Task: estimate the ωB97M-V/SMD//B3LYP-D4 result for the second intermediate in the aqueous cleavage of the Si-N bond of Si(NHSiH3)2(NH2)-NHSiH3 (a cluster model of silicon nitride) by OH⁻ with N(CH3)4⁺ (3 further explicit waters, etchant at 1 mol/L, its parts already together, associative path; at this point: adduct).
Answer: Wiberg bond order between the central Si and the leaving N 0.34, IAO charge on the central Si atom 1.70 e, IAO-derived partial atomic charge on the N being displaced -0.96 e and WBI of the newly formed Si–O bond 0.57

Task: estimate the ωB97M-V/SMD//B3LYP-D4 result for the third intermediate in the aqueous cleavage of the Si-N bond of Si(NH2)3-NH2 (a cluster model of silicon nitride) by acid hydrolysis with H3O⁺ (6 further explicit waters, etchant at 1 mol/L, associative path; at this point: adduct).
Answer: Wiberg bond order between the central Si and the leaving N 0.46, IAO charge on the central Si atom 1.74 e, IAO-derived partial atomic charge on the N being displaced -0.77 e and WBI of the newly formed Si–O bond 0.72

Q: What does ωB97M-V/SMD//B3LYP-D4 give for the second transition state in the aqueous cleavage of the Si-N bond of Si(OSiH3)2(NH2)-NHSiH3 (a cluster model of silicon oxynitride) by HF2⁻ with NH4⁺ (3 further explicit waters, etchant at 1 mol/L, its parts already together, associative path; at this point: Si-F forms)?
A: The Wiberg bond order between the central Si and the leaving N is 0.71, the IAO charge on the central Si atom is 1.83 e, the IAO-derived partial atomic charge on the N being displaced is -1.20 e and the WBI of the forming Si–F bond is 0.13.

Task: estimate the ωB97M-V/SMD//B3LYP-D4 result for TS3 (Si–N bond cleavage by HF, Si nitride model cluster Si(NH2)2(OH)-NHSiH3, aqueous phase) (1 further explicit water, etchant at 1 mol/L, associative path; at this point: Si-N breaks).
Answer: Wiberg bond order between the central Si and the leaving N 0.14, IAO charge on the central Si atom 1.83 e and IAO-derived partial atomic charge on the N being displaced -0.99 e

Task: estimate the ωB97M-V/SMD//B3LYP-D4 result for the first transition state in the aqueous cleavage of the Si-N bond of SiCl(OH)2-NHSiH3 (a cluster model of nitride with leftover Cl) by HF with H3PO4 (3 further explicit waters, etchant at 1 mol/L, its parts already together, associative path; at this point: Si-O forms and H transfer).
Answer: Wiberg bond order between the central Si and the leaving N 0.81, IAO charge on the central Si atom 1.71 e, IAO-derived partial atomic charge on the N being displaced -1.19 e and WBI of the forming Si–O bond 0.21

Q: What does ωB97M-V/SMD//B3LYP-D4 give for the second intermediate in the aqueous cleavage of the Si-N bond of Si(OSi(OH)3)(OH)2-NHSiH3 (a cluster model of nitride with silica on it) by OH⁻ with N(CH3)4⁺ (3 further explicit waters, etchant at 1 mol/L, its parts already together, associative path; at this point: adduct)?
A: The Wiberg bond order between the central Si and the leaving N is 0.37, the IAO charge on the central Si atom is 1.86 e and the IAO-derived partial atomic charge on the N being displaced is -0.94 e.

Task: estimate the ωB97M-V/SMD//B3LYP-D4 result for the second transition state in the aqueous cleavage of the Si-N bond of Si(OSiH3)2(NH2)-NHSiH3 (a cluster model of silicon oxynitride) by HF with H3PO4 (3 further explicit waters, etchant at 1 mol/L, its parts already together, associative path; at this point: 2 H transfers).
Answer: Wiberg bond order between the central Si and the leaving N 0.64, IAO charge on the central Si atom 1.83 e and IAO-derived partial atomic charge on the N being displaced -1.07 e

Q: What does ωB97M-V/SMD//B3LYP-D4 give for the second transition state in the aqueous cleavage of the Si-N bond of Si(NH2)3-NHBH2 (a cluster model of SiBN) by water (helped by H3PO4) (3 further explicit waters, etchant at 1 mol/L, associative path; at this point: 2 H transfers)?
A: The Wiberg bond order between the central Si and the leaving N is 0.69, the IAO charge on the central Si atom is 1.74 e and the IAO-derived partial atomic charge on the N being displaced is -0.94 e.

Task: estimate the ωB97M-V/SMD//B3LYP-D4 result for the first transition state in the aqueous cleavage of the Si-N bond of Si(CH3)(NH2)2-NHSiH3 (a cluster model of SiCN) by F⁻ with NH4⁺ (3 further explicit waters, etchant at 1 mol/L, its parts already together, associative path; at this point: Si-F forms).
Answer: Wiberg bond order between the central Si and the leaving N 0.83, IAO charge on the central Si atom 1.67 e, IAO-derived partial atomic charge on the N being displaced -1.16 e and WBI of the forming Si–F bond 0.17

Task: estimate the ωB97M-V/SMD//B3LYP-D4 result for the fifth transition state in the aqueous cleavage of the Si-N bond of Si(NH2)F2-N(SiH3)2 (a cluster model of silicon nitride) by H2PO4⁻ (3 further explicit waters, etchant at 1 mol/L, associative path; at this point: H transfer).
Answer: Wiberg bond order between the central Si and the leaving N 0.50, IAO charge on the central Si atom 1.84 e and IAO-derived partial atomic charge on the N being displaced -1.23 e

Q: What does ωB97M-V/SMD//B3LYP-D4 give for the fourth intermediate in the aqueous cleavage of the Si-N bond of Si(NHSiH3)F2-NHSiH3 (a cluster model of silicon nitride) by HF2⁻ with NH4⁺ (3 further explicit waters, etchant at 1 mol/L, its parts already together, associative path; at this point: adduct)?
A: The Wiberg bond order between the central Si and the leaving N is 0.40, the IAO charge on the central Si atom is 1.91 e and the IAO-derived partial atomic charge on the N being displaced is -0.93 e.

Task: estimate the ωB97M-V/SMD//B3LYP-D4 result for the second saddle point on the path by which water, aided by H3PO4, cleaves the Si–N bond of the silicon nitride model compound Si(NHSiH3)2F-NHSiH3 in aqueous solution (3 further explicit waters, etchant at 1 mol/L, associative path; at this point: H transfer).
Answer: Wiberg bond order between the central Si and the leaving N 0.63, IAO charge on the central Si atom 1.77 e and IAO-derived partial atomic charge on the N being displaced -1.09 e

Task: estimate the ωB97M-V/SMD//B3LYP-D4 result for the sixth transition state in the aqueous cleavage of the Si-N bond of Si(NHSiH3)(NH2)2-NHSiH3 (a cluster model of silicon nitride) by two HF (3 further explicit waters, etchant at 1 mol/L, its parts already together, associative path; at this point: Si-N breaks).
Answer: Wiberg bond order between the central Si and the leaving N 0.19, IAO charge on the central Si atom 1.83 e and IAO-derived partial atomic charge on the N being displaced -0.97 e

Q: What does ωB97M-V/SMD//B3LYP-D4 give for the second intermediate in the aqueous cleavage of the Si-N bond of Si(CH3)2(NH2)-NHSiH3 (a cluster model of SiCN) by HF2⁻ with NH4⁺ (3 further explicit waters, etchant at 1 mol/L, its parts already together, associative path; at this point: adduct)?
A: The Wiberg bond order between the central Si and the leaving N is 0.59, the IAO charge on the central Si atom is 1.64 e, the IAO-derived partial atomic charge on the N being displaced is -0.95 e and the WBI of the newly formed Si–F bond is 0.47.

Q: What does ωB97M-V/SMD//B3LYP-D4 give for TS3 (Si–N bond cleavage by HF, Si nitride model cluster Si(NHSiH3)F2-NHSiH3, aqueous phase) (3 further explicit waters, etchant at 1 mol/L, associative path; at this point: Si-O forms)?
A: The Wiberg bond order between the central Si and the leaving N is 0.48, the IAO charge on the central Si atom is 1.93 e, the IAO-derived partial atomic charge on the N being displaced is -0.94 e and the WBI of the forming Si–O bond is 0.09.

Task: estimate the ωB97M-V/SMD//B3LYP-D4 result for the second transition state in the aqueous cleavage of the Si-N bond of Si(SiH3)3-NHSiH3 (a cluster model of silicon-rich nitride) by OH⁻ (3 further explicit waters, etchant at 1 mol/L, associative path; at this point: Si-N breaks and H transfer).
Answer: Wiberg bond order between the central Si and the leaving N 0.40, IAO charge on the central Si atom 0.50 e and IAO-derived partial atomic charge on the N being displaced -1.05 e